Calculated properties

Q: What does LDA give for Na2PdBr6 in R-3?
A: The bulk modulus is 29 GPa.

Task: estimate the PET-OMat-S+D3(BJ) (machine-learned potential) result for MgY2Se4 in I-4.
Answer: bulk modulus 22 GPa

Q: What does r²SCAN give for Fe4Pt3Ni in Pmmm?
A: The bulk modulus is 210 GPa.

Q: What does PBEsol give for PdNiIn4 in P4/mmm?
A: The bulk modulus is 93 GPa.

Task: estimate the PBEsol result for ordered Ga0.2Al0.8N in Imm2.
Answer: bulk modulus 199 GPa

Q: What does PBEsol give for Y2PdZn in P4/mmm?
A: The bulk modulus is 80 GPa.

Task: estimate the MACE-MPA-0 (machine-learned potential) result for Na2InGaSe4 in Amm2.
Answer: bulk modulus 32 GPa

Q: What does r²SCAN give for Mg5RhCu in P4/mmm?
A: The bulk modulus is 61 GPa.

Q: What does PET-MAD-S 1.6+D3(BJ) (machine-learned potential) give for MgPbHg2Te4 in I-42m?
A: The bulk modulus is 36 GPa.

Task: estimate the r²SCAN result for Cd3Mg3S2Te4 in P3m1.
Answer: bulk modulus 44 GPa

Task: estimate the HSE06 result for LiAgAlGaS4 in I-4.
Answer: bulk modulus 56 GPa

Task: estimate the MACE-MPA-0 (machine-learned potential) result for LaRuGe2 in P21/m.
Answer: bulk modulus 102 GPa

Q: What does PET-OMAD-S (machine-learned potential) give for Nb2Ti3Si4 in P2_1/c?
A: The bulk modulus is 158 GPa.

Q: What does PBEsol give for NbRu6Si5 in Cmmm?
A: The bulk modulus is 268 GPa.

Q: What does HSE06 give for CuAl3P2Te2 in P-4m2?
A: The bulk modulus is 70 GPa.

Q: What does EAM (force field) give for Co2PtCu in Pmmm?
A: The bulk modulus is 176 GPa.

Q: What does r2SCAN+D3(BJ) give for ordered Ti0.25Zr0.75SSe in P3m1?
A: The bulk modulus is 38 GPa.

Q: What does PET-OMat-S (machine-learned potential) give for ordered PbS0.2Te0.8 in R-3m?
A: The bulk modulus is 40 GPa.

Q: What does SevenNet-l3i5 (machine-learned potential) give for NaYZn2Ga2 in P-3m1?
A: The bulk modulus is 33 GPa.

Q: What does SevenNet-l3i5 (machine-learned potential) give for ZnIrF6 in R-3?
A: The bulk modulus is 20 GPa.

Q: What does PET-OMat-S (machine-learned potential) give for Zr2AuZn3 in R-3m?
A: The bulk modulus is 105 GPa.

Task: estimate the PET-OMat-S (machine-learned potential) result for MoCr4Al in F-43m.
Answer: bulk modulus 224 GPa

Q: What does HSE06 give for Ag6CdGa in P4/mmm?
A: The bulk modulus is 84 GPa.

Task: estimate the PET-OMat-S (machine-learned potential) result for LaPb2BiO6 in R-3.
Answer: bulk modulus 71 GPa

Q: What does PBEsol give for Hg2SiS4 in I-42m?
A: The bulk modulus is 35 GPa.

Task: estimate the r2SCAN+D3(BJ) result for SrAt2 in P-3m1 (with the lattice vectors of CaAt2).
Answer: bulk modulus 21 GPa

Q: What does CHGNet 0.3.0 (machine-learned potential) give for NiGe in P4/mmm (with the lattice vectors of NiSi)?
A: The bulk modulus is 401 GPa.

Q: What does SevenNet-l3i5 (machine-learned potential) give for Pb2AlTaO6 in P4/mmm?
A: The bulk modulus is 171 GPa.

Q: What does PET-MAD-S 1.6+D3(BJ) (machine-learned potential) give for FrK2AgAu2P2 in C2/m?
A: The bulk modulus is 29 GPa.

Q: What does PBEsol give for Sc3Hf2TaCo6 in Cmmm (with the lattice vectors of Sc3Hf2TaIr6)?
A: The bulk modulus is 83 GPa.

Task: estimate the vdW-DF-cx result for Ti in Fm-3m.
Answer: bulk modulus 118 GPa
Experimentally, Ti (P63/mmc) has a bulk modulus of 105.1 GPa (isothermal).

Task: estimate the EAM (force field) result for Co2Pd2Fe in I4mm.
Answer: bulk modulus 181 GPa